DFT results

Task: estimate the HISS result for Be on Ga's site next to Ca on Ga's site in wurtzite GaN in P63mc (net spin 1 μB at charge +1 and 0 μB at charge 0) (remark: this method missed its lab check).
Answer: transition level above valence band (+1/0) 0.80 eV and transition level below conduction band (+1/0) 3.26 eV

Task: estimate the r²SCAN+rVV10 result for the reaction Zr-O + HCl → Zr-Cl + H-O of one molecule with one Zr-O bond in a-Zr2Al2O7 (at one 2.17 Å bond picked for a low transition state and for a low product, with the attacked Zr bonded to 7 O, and the leaving O to 1 Al and 2 Zr at angles of 99° and 138° to the bond) (remark: this method missed its lab check on reaction energies; a learned potential made the glass; other bonds change too; the search is unsure in glasses with a metal; the molecule falls apart with no barrier; the attacked bond doesn't fully break).
Answer: free energy of reaction (each gas at 1 bar, 25 °C) 0.31 eV, free energy of reaction (each gas at 1 bar, 400 °C) 0.91 eV and free energy of reaction (each gas at 1 bar, 900 °C) 1.69 eV

Task: estimate the RPBE//r²SCAN+rVV10 result for the ligand transfer F* + HCOOH → HCOO* + HF, which hands HCOO to a top Al atom (originally bonded to 6 F) on alpha-AlF3 (01-12), 6-fold coordinated site (1.92 nm² cell) (remark: not checked against measurements).
Answer: adsorption energy before reaction (negative if bound) -1.16 eV and reaction energy (from the separated reactants to the separated products) -0.48 eV

Task: estimate the HSE06 result for Mg on Si's site next to Si on C's site in 4H-SiC in P63mc (4H polytype, charge +1, spin 1/2, on the hexagonal site of Si and the quasi-cubic site of C, about Cs symmetry, nucleus: Si with 3 Si at 2.30 to 2.47 Å, 2 C at 2.31 to 2.33 Å and 1 Mg at 2.46 Å, part of the defect and with the most spin) (remark: this charge is never the stable one; the isotropic part lacks core polarization).
Answer: isotropic ²⁹Si hyperfine coupling a 58.2 MHz and axial ²⁹Si hyperfine coupling b (A∥ = a + 2b) -22.2 MHz

Task: estimate the PBEsol result for Sn-substituted Pca2₁ Hf0.5Zr0.5O2, 6.25% of cation sites ((001) film at -2% biaxial strain, one quasi-random Hf15Zr15Sn2O64 cell, lowest unconstrained path found for polarization reversal in 32 formula units) (remark: not checked against measurements; the path passes a structure below both polar states).
Answer: switching barrier 29.0 meV per formula unit

Task: estimate the rev-vdW-DF2//r²SCAN+rVV10 result for the reaction Br* + H* → HBr(g) (recombinative desorption) at the two atoms of the upper terrace's last dimer (Si-Br and Ge-H) on otherwise clean, 2×1-reconstructed (001) face of silicon with rebonded steps of type SB (4.73 nm² cell) (remark: not checked against measurements; a structure isn't fully relaxed; other bonds change too; the steps were kept buckled, though a level form with spins is lower in some methods).
Answer: reaction energy (to the separated products) 2.13 eV and desorption energy of the gaseous product 0.07 eV

Task: estimate the HSE06 result for N_O near the a-Al2O3/a-InGaZnO4 interface (1.4 Å into the amorphous Al2O3 from interface 2, at a site bonded to 3 Al) (remark: one site in one model; includes a wider rearrangement of the stack; not converged with the cell's size; an unsure charge correction; this method missed its lab check; includes rebonding).
Answer: mass-weighted displacement ΔQ between the charge states (+4/0) 28.9 amu^½ Å

Q: What does r2SCAN give for Cl_O in amorphous Ga-Zn oxide (Ga:Zn = 1:1) (at an O site originally bonded to Ga at 1.86 Å, Ga at 1.87 Å, Zn at 1.93 Å) (remark: a learned potential made the glass; not checked against measurements; one site in one model; in a larger cell the conduction band may take its electrons; the ion has left its site, so it's more like an interstitial near a neutral vacancy)?
A: The transition level below conduction band (+1/-1) is -0.54 eV.

Q: What does HISS give for a near-interface C dangling bond with three Si neighbours in SiO2 on the polar 4H-SiC surfaces (0.8 Å into the 4H-SiC from interface 2, the C face, (000-1), of 4H-SiC against SiO2, total charge -1, reaction: C-H + H in a bond of the channel → bare C + H2) (remark: one path at one site in one model; the bonds that change differ from those named; more than one step, with one saddle converged; only one step of a longer route, starting from an intermediate; the bond breaks after this top; the same calculation in HSE06 missed its lab check)?
A: The forward barrier is 3.96 eV and the reverse barrier is 2.35 eV.

Q: What does r²SCAN+rVV10 give for a wurtzite-phase Al0.67Sc0.33N(0001) layer between two tungsten (110) contacts held at the same potential (8 cation planes thick, ordered alloy with zigzag chains of the rarer cation, bcc W strained to fit the film, abrupt single-domain model, with 1 N added for each outermost cation at its top interface) (remark: not checked against measurements; an electrode reconstructed)?
A: The difference between the polarities in the two interfaces' mean electron barrier (polarized up minus down) is -0.39 eV, the energy difference between the polarities (polarized up minus down) is -2.38 J/m² and the voltage on the top electrode that makes both polarities equally stable (to first order) is 1.13 V.

Task: estimate the HSE06 on r²SCAN geometries result for an O atom (bonded to 1 In, 1 Ga and 1 Zn; to 1 In, 1 Ga and 2 Zn without the defect; 2.63 Å from the defect) at an O vacancy holding one H (charge +1; as H on metal; the missing O was bonded to 2 In, 1 Ga and 1 Zn; nearest metals Ga at 1.7 Å, In at 2.2 Å, In at 2.5 Å, Zn at 2.5 Å and Ga at 3.2 Å) in amorphous In-Ga-Zn oxide (In:Ga:Zn = 2:1:3) (remark: such values missed their lab check; a learned potential made the glass).
Answer: quadrupole coupling C_Q of ¹⁷O 5.44 MHz

Task: estimate the harmonic transition-state theory on optB88-vdW//rev-vdW-DF2 result for H loss from cyclo[CCCH2CH2CCCH2CH]* to the surface, giving cyclo[CCCH2CH2CCCHCH]* + H*, on Ir(100) (remark: the same calculation in rev-vdW-DF2 missed its lab check on barriers).
Answer: log10 of the forward rate constant in s⁻¹ (200 °C) 3.3, log10 of the forward rate constant in s⁻¹ (300 °C) 5.2, log10 of the forward rate constant in s⁻¹ (400 °C) 6.6 and log10 of the backward rate constant in s⁻¹ (300 °C, per site at unit coverages) 3.1

Q: What does r2SCAN give for an O atom (bonded to 2 In and 1 Ga; 2.94 Å from the defect) at an O vacancy (charge 0; the missing O was bonded to 1 In and 2 Ga; nearest metals Ga at 1.2 Å, In at 2.2 Å, Ga at 2.6 Å, Ga at 2.8 Å and Ga at 3.5 Å) in amorphous indium-gallium oxide (1:2 In:Ga) (remark: not checked against measurements; a learned potential made the glass; with the core hole its sign may differ)?
A: The initial-state O 1s binding-energy shift (relative to its element's mean in the defect-free film) is -0.60 eV and the initial-state O 1s binding-energy shift (relative to the same atom without the defect) is 0.08 eV.

Task: estimate the HSE06 on r²SCAN geometries result for an O atom (bonded to 3 Ga at 1.83 to 1.88 Å) in amorphous Ga-Zn oxide (Ga:Zn = 5:1) (defect-free, quenched sample 4) (remark: such values missed their lab check; a learned potential made the glass).
Answer: quadrupole coupling C_Q of ¹⁷O 5.61 MHz

Task: estimate the HSE06 result for a regular Si–O bond near the SiO2/GaN(1-100) interface (1.3 Å into the amorphous SiO2 from interface 1, total charge 0, reaction: Si-O + H2O → Si-OH + H-O) (remark: one path at one site in one model; the bonds that change differ from those named; may include a change elsewhere in the stack; not checked against measurements).
Answer: energy of the initial state relative to the neutral site alone and H2O in the gas 0.07 eV, energy of the transition state relative to the neutral site alone and H2O in the gas 2.22 eV and energy of the final state relative to the neutral site alone and H2O in the gas -0.25 eV

Task: estimate the HISS result for interstitial hydrogen in amorphous indium titanium oxide (In:Ti = 5:1) (mean over samples, Fermi level at the conduction band minimum, against ½H2) (remark: a learned potential made the glass; the activation energy is too high, to judge by measurements on In-Ga-Zn oxides).
Answer: lowest formation energy plus long-range migration barrier (charge +1) 0.60 eV

Task: estimate the PBEsol on r²SCAN geometries result for vacancy-mediated migration of gold in trigonal V2N in P-31m (on V's site, paired with a vacancy of V) (remark: not checked against measurements; the host rearranges differently round the pair and the lone vacancy).
Answer: solute-vacancy binding energy (positive if they attract) 1.02 eV

Task: estimate the HSE06 result for aluminum-site boron (BAl) in monoclinic ordered Ga0.125Al0.875N in Cm (an ordered alloy, on the 4b site with 4 N neighbours at a mean 1.89 Å).
Answer: highest stable charge 1 e

Task: estimate the HISS result for a complex of one nitrogen vacancy and 2 fluorine atoms near the interface of Al2SiO5 on GaN(0001) (1.5 Å into the GaN from interface 1, the Ga face, (0001), of GaN against Al2SiO5) (remark: one site in one model; the defect moves or rebonds away from this site; includes a wider rearrangement of the stack; not checked against measurements).
Answer: binding energy (positive if bound) relative to 2 free F atoms (Fermi level at the VBM of GaN) 3.46 eV and binding energy (positive if bound) relative to 2 free F atoms (Fermi level at mid-gap of GaN) 7.52 eV

Q: What does RPBE give for titanium grain boundary diffusion in fcc aluminum at the Σ9 (221)[1-10] symmetric tilt GB (remark: the same calculation in r2SCAN missed its lab check)?
A: The segregation energy from its most stable site in bulk Al (negative if bound) is 0.08 eV.

Q: What does rev-vdW-DF2 give for the band of the Si-O stretch of OH bonded to Si (mixed with the motion of the slab's own bonds; one mode per cell) at the reacting site before the step O-HfCl3* + H2 → O-HfHCl2* + HCl (earlier: HfCl4 binds at O-H and loses Cl as HCl) on hydroxylated α-cristobalite SiO2(101) (single silanols, 4.9 OH/nm²) (1.6 nm² cell) (remark: such values missed their lab check in r2SCAN+rVV10)?
A: The harmonic wavenumber is 902 cm-1.

Q: What does harmonic transition-state theory on optB88-vdW//rev-vdW-DF2 give for the reaction Ru(CH2CHCHCH2)(PhEt)* → Ru(CH2CHCHCH2)* + PhEt* on Ru(0001) precovered with 7.5 O per nm² (1.59 nm² cell, PhEt: ethylbenzene) (remark: the same calculation in rev-vdW-DF2 missed its lab check on clean surfaces' barriers; the saddle is mainly another motion than the bond's breaking; may be too fast, as any rise to the separated fragments isn't counted)?
A: The log10 of the reaction probability per collision from the gas (300 °C, if the layer doesn't block it) is 0.0.

Q: What does optB88-vdW//rev-vdW-DF2 give for SiH2I2* → SiH2I* + I* on F-precovered, Si-terminated tetragonal MoSi2(112) (14.5 F/nm²) (1.24 nm² cell) (remark: the same calculation in rev-vdW-DF2 missed its lab check on clean surfaces' barriers; the layer has a lower arrangement that the search missed; the surface itself rearranges; the layer rearranges into a higher form than its reference, and a lower one may exist; may include a further rebuilding of the surface; only an estimate, as no saddle converged)?
A: The energy of the transition state relative to the gas-phase reactant is 4.02 eV and the energy of the transition state less that on the clean surface, both relative to the gas is 4.50 eV.

Task: estimate the HSE06 result for H_i defect in amorphous In-Al-Zn oxide, cation ratio In:Al:Zn = 3:1:2 (mean over samples) (remark: a learned potential made the glass; the activation energy is too high, to judge by measurements on In-Ga-Zn oxides).
Answer: long-range migration barrier from the deepest site (charge +1) 1.36 eV